Calculated properties

## amorphous In-Ga-Zn oxide (In:Ga:Zn = 1:3:6), O atom (bonded to 1 In, 1 Ga and 2 Zn at 1.85 to 2.63 Å), defect-free, quenched sample 2
LAK on r²SCAN geometries results
remark: such values missed their lab check; a learned potential made the glass
¹⁷O NMR quadrupolar coupling parameter C_Q: 2.64 MHz

## glassy InGaZnO$_{4}$, O atom (bonded to 2 In and 1 Ga; 3.82 Å from the defect) at an O vacancy holding two H (charge +2; as one H on metal and a hydroxyl; the missing O was bonded to 3 In; nearest metals In at 2.0 Å, In at 2.1 Å, In at 2.3 Å, Zn at 3.1 Å and In at 3.2 Å)
r2SCAN meta-GGA results
remark: such values missed their lab check; a learned potential made the glass
¹⁷O NMR quadrupolar coupling parameter C_Q: 5.22 MHz
EFG asymmetry parameter η: 0.48

## amorphous oxide with a metal composition of In:Ga:Zn = 1:3:2, O atom (bonded to 3 Ga; to 1 In and 2 Ga without the defect; 3.38 Å from the defect) at interstitial H (charge -1; as a hydroxyl; nearest metals Zn at 2.4 Å, In at 2.7 Å, In at 2.8 Å, Ga at 2.8 Å and Ga at 3.0 Å)
r2SCAN meta-GGA results
remark: such values missed their lab check; a learned potential made the glass; it may ionize in a larger cell; metals trap two of the electrons, and in HSE06 such forms are almost never as stable as charge +1
¹⁷O NMR quadrupolar coupling parameter C_Q: 4.20 MHz
EFG asymmetry parameter η: 0.33

## a-InGaO (In:Ga = 3:1), O atom (bonded to 4 In; to 3 In without the defect; 2.47 Å from the defect) at interstitial H (charge -1; as H on metal; nearest metals In at 1.8 Å, In at 2.0 Å, Ga at 2.4 Å, In at 2.9 Å and In at 3.5 Å)
r2SCAN meta-GGA results
remark: such values missed their lab check; a learned potential made the glass; usually not the lowest form at this charge; includes a lasting rearrangement of the glass
¹⁷O NMR quadrupolar coupling parameter C_Q: 3.47 MHz
EFG asymmetry parameter η: 0.74

## a-InGaO (In:Ga = 2:1), O atom (bonded to 3 In at 2.02 to 2.14 Å), defect-free, quenched sample 1
r2SCAN meta-GGA results
remark: such values missed their lab check; a learned potential made the glass
¹⁷O NMR quadrupolar coupling parameter C_Q: 3.32 MHz
EFG asymmetry parameter η: 0.22

## amorphous oxide with a metal composition of In:Ga:Zn = 2:1:1, O atom (bonded to 2 In and 2 Zn at 2.07 to 2.18 Å), defect-free, quenched sample 5
r²SCAN with semicore states results
remark: such values missed their lab check; a learned potential made the glass
¹⁷O NMR quadrupolar coupling parameter C_Q: -3.40 MHz

## amorphous In-Zn oxide (In:Zn = 1:1), O atom (bonded to 2 In and 2 Zn at 1.90 to 2.21 Å), defect-free, quenched sample 4
r²SCAN with semicore states results
remark: such values missed their lab check; a learned potential made the glass
¹⁷O NMR quadrupolar coupling parameter C_Q: -0.85 MHz

## amorphous oxide with a metal composition of In:Ga:Zn = 4:1:1, O atom (bonded to 3 In and 1 Zn; 3.98 Å from the defect) at an O vacancy (charge +2; the missing O was bonded to 3 In and 1 Ga; nearest metals In at 2.2 Å, In at 2.3 Å, In at 2.4 Å, Ga at 2.4 Å and In at 3.1 Å)
LAK on r²SCAN geometries results
remark: such values missed their lab check; a learned potential made the glass
¹⁷O NMR quadrupolar coupling parameter C_Q: 1.26 MHz

## amorphous oxide with a metal composition of In:Ga:Zn = 4:2:3, O atom (bonded to 1 In and 2 Ga at 1.88 to 2.11 Å), defect-free, quenched sample 5
LAK on r²SCAN geometries results
remark: such values missed their lab check; a learned potential made the glass
¹⁷O NMR quadrupolar coupling parameter C_Q: 4.20 MHz

## amorphous oxide with a metal composition of In:Ga:Zn = 3:1:2, O atom (bonded to 2 In and 2 Zn; 2.55 Å from the defect) at an O vacancy holding one H (charge -1; as H on metal; the missing O was bonded to 3 In and 1 Zn; nearest metals Zn at 1.7 Å, In at 2.1 Å, In at 2.4 Å, In at 2.5 Å and In at 3.5 Å)
HSE06 on r²SCAN geometries results
remark: such values missed their lab check; a learned potential made the glass; it may ionize in a larger cell; metals trap two of the electrons, and in HSE06 such forms are almost never as stable as charge +1
¹⁷O NMR quadrupolar coupling parameter C_Q: 3.69 MHz

## a-GaZnO (Ga:Zn = 1:5), O atom (bonded to 3 Zn; to 4 Zn without the defect; 4.00 Å from the defect) at an O vacancy (charge 0; the missing O was bonded to 4 Zn; nearest metals Zn at 1.5 Å, Zn at 1.6 Å, Zn at 2.3 Å, Zn at 2.4 Å and Zn at 3.6 Å)
r2SCAN meta-GGA results
remark: such values missed their lab check; a learned potential made the glass; the sign means little, as η is near 1
¹⁷O NMR quadrupolar coupling parameter C_Q: 2.65 MHz
EFG asymmetry parameter η: 0.94

## amorphous oxide with a metal composition of In:Ga:Zn = 2:3:1, O atom (bonded to 1 In and 2 Ga; 2.55 Å from the defect) at interstitial H (charge -1; as a hydroxyl; nearest metals Ga at 2.4 Å, In at 2.6 Å, Ga at 2.6 Å, In at 3.0 Å and Zn at 3.1 Å)
LAK on r²SCAN geometries results
remark: such values missed their lab check; a learned potential made the glass; metals trap two of the electrons, and in HSE06 such forms are almost never as stable as charge +1
¹⁷O NMR quadrupolar coupling parameter C_Q: 5.00 MHz

## a-InGaO (In:Ga = 1:1), O atom (bonded to 3 In at 2.06 to 2.19 Å), defect-free, quenched sample 1
LAK on r²SCAN geometries results
remark: such values missed their lab check; a learned potential made the glass
¹⁷O NMR quadrupolar coupling parameter C_Q: 4.30 MHz

## amorphous oxide with a metal composition of In:Ga:Zn = 2:1:3, O atom (bonded to 2 In and 1 Zn; 3.01 Å from the defect) at an O vacancy holding one H (charge -1; as H on metal; the missing O was bonded to 2 In and 1 Zn; nearest metals Zn at 1.8 Å, In at 2.1 Å, In at 2.3 Å, In at 3.3 Å and In at 3.4 Å)
HSE06 on r²SCAN geometries results
remark: such values missed their lab check; a learned potential made the glass; metals trap two of the electrons, and in HSE06 such forms are almost never as stable as charge +1; includes a lasting rearrangement of the glass
¹⁷O NMR quadrupolar coupling parameter C_Q: 5.04 MHz

## amorphous oxide with a metal composition of In:Ga:Zn = 5:1:6, O atom (bonded to 1 In, 1 Ga and 2 Zn at 1.88 to 2.53 Å), defect-free, quenched sample 3
HSE06 on r²SCAN geometries results
remark: such values missed their lab check; a learned potential made the glass
¹⁷O NMR quadrupolar coupling parameter C_Q: 3.38 MHz

## amorphous oxide with a metal composition of In:Ga:Zn = 1:2:1, O atom (bonded to 1 In, 1 Ga and 1 Zn; 3.92 Å from the defect) at an O vacancy (charge +2; the missing O was bonded to 2 Ga and 1 Zn; nearest metals Zn at 2.2 Å, Ga at 2.3 Å, Ga at 2.3 Å, Ga at 3.0 Å and Ga at 3.2 Å)
r2SCAN meta-GGA results
remark: such values missed their lab check; a learned potential made the glass
¹⁷O NMR quadrupolar coupling parameter C_Q: 4.50 MHz
EFG asymmetry parameter η: 0.36

## glassy Ga$_{2}$O$_{3}$, O atom (bonded to 3 Ga; 3.81 Å from the defect) at interstitial H (charge -1; as a hydroxyl; nearest metals Ga at 2.4 Å, Ga at 2.4 Å, Ga at 2.5 Å, Ga at 2.8 Å and Ga at 3.2 Å)
LAK on r²SCAN geometries results
remark: such values missed their lab check; a learned potential made the glass; metals trap two of the electrons, and in HSE06 such forms are almost never as stable as charge +1; includes a lasting rearrangement of the glass
¹⁷O NMR quadrupolar coupling parameter C_Q: 5.55 MHz

## amorphous oxide with a metal composition of In:Ga:Zn = 5:1:3, O atom (bonded to 1 In, 1 Ga and 1 Zn; to 1 In, 1 Ga and 2 Zn without the defect; 3.15 Å from the defect) at an O vacancy (charge +2; the missing O was bonded to 2 In and 2 Zn; nearest metals Zn at 2.3 Å, In at 2.6 Å, Zn at 2.8 Å, In at 2.8 Å and Ga at 3.1 Å)
r2SCAN meta-GGA results
remark: such values missed their lab check; a learned potential made the glass; includes a lasting rearrangement of the glass
¹⁷O NMR quadrupolar coupling parameter C_Q: 6.15 MHz
EFG asymmetry parameter η: 0.31

## amorphous oxide with a metal composition of In:Ga:Zn = 10:1:1, O atom (bonded to 3 In and 1 Ga at 1.99 to 2.24 Å), defect-free, quenched sample 3
r²SCAN with semicore states results
remark: such values missed their lab check; a learned potential made the glass
¹⁷O NMR quadrupolar coupling parameter C_Q: 1.79 MHz

## amorphous oxide with a metal composition of In:Ga:Zn = 2:2:1, O atom (bonded to 3 In and 1 Ga; 2.96 Å from the defect) at interstitial H (charge -1; as H on metal; nearest metals Ga at 1.6 Å, Ga at 2.4 Å, Zn at 2.5 Å, Zn at 3.0 Å and In at 3.5 Å)
r2SCAN meta-GGA results
remark: such values missed their lab check; a learned potential made the glass; usually not the lowest form at this charge; includes a lasting rearrangement of the glass
¹⁷O NMR quadrupolar coupling parameter C_Q: 2.21 MHz
EFG asymmetry parameter η: 0.23

## a-GaZnO (Ga:Zn = 1:1), O atom (bonded to 2 Ga and 1 Zn; 3.84 Å from the defect) at an O vacancy holding two H (charge +2; as one H on metal and a hydroxyl; the missing O was bonded to 2 Ga and 2 Zn; nearest metals Ga at 1.8 Å, Zn at 2.6 Å, Zn at 2.9 Å, Ga at 3.0 Å and Zn at 3.1 Å)
HSE06 on r²SCAN geometries results
remark: such values missed their lab check; a learned potential made the glass
¹⁷O NMR quadrupolar coupling parameter C_Q: 6.86 MHz

## amorphous oxide with a metal composition of In:Ga:Zn = 3:2:1, O atom (bonded to 1 In, 1 Ga and 1 Zn; 2.85 Å from the defect) at interstitial H (charge -1; as a hydroxyl; nearest metals Zn at 2.3 Å, In at 2.5 Å, Ga at 2.6 Å, In at 2.8 Å and In at 3.4 Å)
r2SCAN meta-GGA results
remark: such values missed their lab check; a learned potential made the glass; it may ionize in a larger cell; metals trap two of the electrons, and in HSE06 such forms are almost never as stable as charge +1
¹⁷O NMR quadrupolar coupling parameter C_Q: 4.22 MHz
EFG asymmetry parameter η: 0.88

## a-InZnO (In:Zn = 1:3), O atom (bonded to 2 In and 2 Zn; 2.94 Å from the defect) at an O vacancy (charge +2; the missing O was bonded to 3 In and 1 Zn; nearest metals Zn at 1.7 Å, In at 2.6 Å, In at 2.7 Å, In at 2.8 Å and Zn at 3.2 Å)
r2SCAN meta-GGA results
remark: such values missed their lab check; a learned potential made the glass; includes a lasting rearrangement of the glass
¹⁷O NMR quadrupolar coupling parameter C_Q: -2.45 MHz
EFG asymmetry parameter η: 0.63

## a-InGaO (In:Ga = 1:2), O atom (bonded to 1 In and 2 Ga; 1.74 Å from the defect) at interstitial H (charge -1; as a hydroxyl; nearest metals Ga at 2.3 Å, Ga at 2.6 Å, Ga at 2.7 Å, In at 2.8 Å and Ga at 3.1 Å)
r2SCAN meta-GGA results
remark: such values missed their lab check; a learned potential made the glass; metals trap two of the electrons, and in HSE06 such forms are almost never as stable as charge +1; includes a lasting rearrangement of the glass
¹⁷O NMR quadrupolar coupling parameter C_Q: 4.35 MHz
EFG asymmetry parameter η: 0.12

## amorphous oxide with a metal composition of In:Ga:Zn = 1:1:2, O atom (bonded to 2 In and 2 Zn; 2.50 Å from the defect) at interstitial H (charge -1; as H on metal; nearest metals Zn at 1.7 Å, In at 2.1 Å, Zn at 2.3 Å, Ga at 2.6 Å and In at 3.2 Å)
LAK on r²SCAN geometries results
remark: such values missed their lab check; a learned potential made the glass; usually not the lowest form at this charge
¹⁷O NMR quadrupolar coupling parameter C_Q: -1.97 MHz